Calculated properties

## Mn3S4 (space group Fd-3m)
DFT-r2SCAN results
reflectivity (450 nm): 30 %
reflectivity (550 nm): 29 %
reflectivity (633 nm): 26 %
reflectivity (650 nm): 27 %

## K3Tl3SnBr8 (space group R-3m), 119Sn Mössbauer spectrum
r2SCAN+rVV10 results
Sn isomer shift δ (vs. CaSnO3 or SnO2): 4.26 mm/s
Mössbauer quadrupole splitting of tin: -0.02 mm/s
V_zz(Sn): 0.185 ×10²¹ V/m²
EFG asymmetry parameter η at the Sn site: 0.00

## MnRh5S8 (space group F-43m)
DFT-r2SCAN results
average electron effective mass: 1.70 m_e

## F6LiRb2Y (space group Fm-3m)
DFT-r2SCAN results
electron effective mass m_n* (density of states): 0.51 m_e
effective density of states in the conduction band at 300 K: 9.1e+18 cm⁻³
ΔE to next CB: 0.76 eV
hole effective mass: 5.0 m_e
DOS effective mass m*_DOS (holes): 17 m_e
effective density of states in the valence band at 300 K: 1.8e+21 cm⁻³